The initial uptake of MoCl5 after the inhibitor 1-octanethiol (100 Pa; a full layer wherever it stays) on uncovered Mo(110) vs. NH2/NH-terminated amorphous Si3N4 (4.3 and 4.3 per nm² respectively) (partial pressure of the precursor: 10 Pa) was studied in transition-state theory on rev-vdW-DF2//r²SCAN+rVV10 (no better than guessing on published processes) (remark: this method missed its lab check on sticking probabilities; first steps on ideal surfaces, not a film's selectivity; one patch of a glass that a learned potential made; the limits are for a further step that takes 1 s or no time; the slab has a lower form; this approach missed its lab check on selectivity; uptake on Mo(110) is rough; uptake on Si3N4 may be too high), where its lower bound on the uptake rate on Mo(110) relative to that on Si3N4 at 550 °C, as log10 equals -18.5 and its upper bound of log_10(r_Mo(110)/r_Si3N4), r = uptake rate, at 550 °C equals -17.5.